{"formula": "amorphous InGaZnO4 (cooled at 3 K/ps)", "case": "O atom (bonded to 2 Ga and 1 Zn; 3.02 Å from the defect) at an O vacancy holding one H (charge -1; as H on metal; the missing O was bonded to 1 Ga and 3 Zn; nearest metals Zn at 2.0 Å, Ga at 2.0 Å, In at 2.1 Å, Zn at 2.8 Å and Ga at 2.9 Å)", "xc": "r²SCAN", "remark": "not checked against measurements; a learned potential made the glass; metals trap two of the electrons, and in HSE06 such forms are almost never as stable as charge +1; without the cell's charged background, about 0.2 eV higher per unit of positive charge; with the core hole its sign may differ", "initial-state O 1s core-level binding energy shift relative to the O average in the defect-free film [eV]": 0.52, "O 1s binding energy shift without final-state effects, relative to the same atom in the absence of the defect [eV]": 0.03}
{"formula": "amorphous In-Ga-Zn oxide (In:Ga:Zn = 1:2:1)", "case": "O atom (bonded to 1 In, 2 Ga and 1 Zn; 3.92 Å from the defect) at interstitial H (charge +1; as a hydroxyl; nearest metals Zn at 2.5 Å, Zn at 2.5 Å, Zn at 2.5 Å, Ga at 3.2 Å and Ga at 3.2 Å)", "xc": "r²SCAN", "remark": "not checked against measurements; a learned potential made the glass; without the cell's charged background, about 0.2 eV higher per unit of positive charge; with the core hole its sign may differ", "initial-state O 1s core-level binding energy shift relative to the O average in the defect-free film [eV]": 0.23, "O 1s binding energy shift without final-state effects, relative to the same atom in the absence of the defect [eV]": 0.62}
{"formula": "amorphous indium-zinc oxide (1:3 In:Zn)", "case": "O atom (bonded to 2 In and 2 Zn; 3.80 Å from the defect) at an O vacancy holding one H (charge +1; as H on metal; the missing O was bonded to 2 In and 2 Zn; nearest metals Zn at 1.8 Å, Zn at 2.3 Å, In at 2.5 Å, In at 2.6 Å and Zn at 2.8 Å)", "xc": "r²SCAN", "remark": "not checked against measurements; a learned potential made the glass; without the cell's charged background, about 0.2 eV higher per unit of positive charge; with the core hole its sign may differ", "initial-state O 1s core-level binding energy shift relative to the O average in the defect-free film [eV]": -0.10, "O 1s binding energy shift without final-state effects, relative to the same atom in the absence of the defect [eV]": -0.01}
{"formula": "a-In2O3", "case": "O atom (bonded to 4 In; 2.60 Å from the defect) at interstitial H (charge +1; as a hydroxyl; nearest metals In at 2.5 Å, In at 2.6 Å, In at 2.9 Å, In at 3.1 Å and In at 3.3 Å)", "xc": "r²SCAN", "remark": "not checked against measurements; a learned potential made the glass; the structure isn't a minimum in HSE06; without the cell's charged background, about 0.2 eV higher per unit of positive charge; with the core hole its sign may differ", "initial-state O 1s core-level binding energy shift relative to the O average in the defect-free film [eV]": -0.01, "O 1s binding energy shift without final-state effects, relative to the same atom in the absence of the defect [eV]": 0.09}
{"formula": "amorphous In-Ga-Zn oxide (In:Ga:Zn = 1:3:6)", "case": "O atom (of a hydroxyl; neighbours Zn at 2.08 Å (which has 5 O), Zn at 2.15 Å (5 O), In at 2.32 Å (6 O); H at 0.966 Å; 0.97 Å from the defect) at interstitial H (charge +1; as a hydroxyl; nearest metals Zn at 2.5 Å, Zn at 2.5 Å, Zn at 2.5 Å, In at 2.6 Å and Zn at 3.1 Å)", "xc": "r²SCAN", "remark": "not checked against measurements; a learned potential made the glass; without the cell's charged background, about 0.2 eV higher per unit of positive charge; with the core hole its sign may differ", "initial-state O 1s core-level binding energy shift relative to the O average in the defect-free film [eV]": 0.73, "O 1s binding energy shift without final-state effects, relative to the same atom in the absence of the defect [eV]": 1.04}
{"formula": "amorphous In-Ga-Zn-O (In:Ga:Zn = 1:1:4)", "case": "O atom (bonded to 4 Zn; 3.55 Å from the defect) at an O vacancy holding one H (charge -1; as H on metal; the missing O was bonded to 1 Ga and 2 Zn; nearest metals Zn at 1.6 Å, Zn at 1.7 Å, Zn at 2.1 Å, Zn at 2.2 Å and Zn at 3.3 Å)", "xc": "r²SCAN", "remark": "not checked against measurements; a learned potential made the glass; it may ionize in a larger cell; metals trap two of the electrons, and in HSE06 such forms are almost never as stable as charge +1; includes a lasting rearrangement of the glass; without the cell's charged background, about 0.2 eV higher per unit of positive charge; with the core hole its sign may differ", "initial-state O 1s core-level binding energy shift relative to the O average in the defect-free film [eV]": -0.48, "O 1s binding energy shift without final-state effects, relative to the same atom in the absence of the defect [eV]": -0.02}
{"formula": "amorphous In-Ga-Zn-O (In:Ga:Zn = 5:1:3)", "case": "O atom (bonded to 3 In and 1 Zn; 3.49 Å from the defect) at an O vacancy (charge +2; the missing O was bonded to 2 In and 1 Zn; nearest metals Zn at 2.2 Å, In at 2.3 Å, In at 2.7 Å, Zn at 3.2 Å and In at 3.3 Å)", "xc": "r²SCAN", "remark": "not checked against measurements; a learned potential made the glass; without the cell's charged background, about 0.2 eV higher per unit of positive charge; with the core hole its sign may differ", "initial-state O 1s core-level binding energy shift relative to the O average in the defect-free film [eV]": -0.10, "O 1s binding energy shift without final-state effects, relative to the same atom in the absence of the defect [eV]": -0.03}
{"formula": "amorphous indium-gallium oxide (1:5 In:Ga)", "case": "O atom (bonded to 2 In and 1 Ga; 3.94 Å from the defect) at interstitial H (charge +1; as a hydroxyl; nearest metals Ga at 2.3 Å, Ga at 2.4 Å, Ga at 2.5 Å, In at 3.1 Å and In at 3.2 Å)", "xc": "r²SCAN", "remark": "not checked against measurements; a learned potential made the glass; without the cell's charged background, about 0.2 eV higher per unit of positive charge; with the core hole its sign may differ", "initial-state O 1s core-level binding energy shift relative to the O average in the defect-free film [eV]": 0.04, "O 1s binding energy shift without final-state effects, relative to the same atom in the absence of the defect [eV]": 0.16}
{"formula": "amorphous In-Ga-Zn-O (In:Ga:Zn = 10:1:1)", "case": "O atom (bonded to 4 In; 2.96 Å from the defect) at interstitial H (charge +1; as a hydroxyl; nearest metals In at 2.6 Å, In at 2.7 Å, In at 2.7 Å, Ga at 2.9 Å and In at 3.0 Å)", "xc": "r²SCAN", "remark": "not checked against measurements; a learned potential made the glass; without the cell's charged background, about 0.2 eV higher per unit of positive charge; with the core hole its sign may differ", "initial-state O 1s core-level binding energy shift relative to the O average in the defect-free film [eV]": 0.03, "O 1s binding energy shift without final-state effects, relative to the same atom in the absence of the defect [eV]": 0.00}
{"formula": "amorphous In-Ga-Zn-O (In:Ga:Zn = 3:2:1)", "case": "O atom (bonded to 1 In and 2 Ga; 2.67 Å from the defect) at an O vacancy holding one H (charge -1; as H on metal; the missing O was bonded to 2 In and 2 Ga; nearest metals In at 2.0 Å, In at 2.3 Å, Ga at 2.3 Å, Ga at 2.3 Å and In at 2.9 Å)", "xc": "r²SCAN", "remark": "not checked against measurements; a learned potential made the glass; it may ionize in a larger cell; metals trap two of the electrons, and in HSE06 such forms are almost never as stable as charge +1; without the cell's charged background, about 0.2 eV higher per unit of positive charge; with the core hole its sign may differ", "initial-state O 1s core-level binding energy shift relative to the O average in the defect-free film [eV]": 0.08, "O 1s binding energy shift without final-state effects, relative to the same atom in the absence of the defect [eV]": 0.20}
{"formula": "amorphous In-Ga-Zn oxide (In:Ga:Zn = 2:2:1)", "case": "O atom (bonded to 2 In and 2 Ga; to 1 In, 2 Ga and 1 Zn without the defect; 3.96 Å from the defect) at interstitial H (charge -1; as H on metal; nearest metals Zn at 1.6 Å, In at 2.3 Å, In at 2.6 Å, Ga at 3.4 Å and In at 3.6 Å)", "xc": "r²SCAN", "remark": "not checked against measurements; a learned potential made the glass; usually not the lowest form at this charge; without the cell's charged background, about 0.2 eV higher per unit of positive charge; with the core hole its sign may differ", "initial-state O 1s core-level binding energy shift relative to the O average in the defect-free film [eV]": 0.05, "O 1s binding energy shift without final-state effects, relative to the same atom in the absence of the defect [eV]": -0.16}
{"formula": "amorphous In-Ga oxide (In:Ga = 1:1)", "case": "O atom (bonded to 1 In and 2 Ga; 3.12 Å from the defect) at an O vacancy holding one H (charge -1; as H on metal; the missing O was bonded to 3 In and 1 Ga; nearest metals In at 2.0 Å, Ga at 2.1 Å, In at 2.2 Å, In at 2.4 Å and Ga at 3.2 Å)", "xc": "r²SCAN", "remark": "not checked against measurements; a learned potential made the glass; it may ionize in a larger cell; metals trap two of the electrons, and in HSE06 such forms are almost never as stable as charge +1; without the cell's charged background, about 0.2 eV higher per unit of positive charge; with the core hole its sign may differ", "initial-state O 1s core-level binding energy shift relative to the O average in the defect-free film [eV]": -0.19, "O 1s binding energy shift without final-state effects, relative to the same atom in the absence of the defect [eV]": -0.20}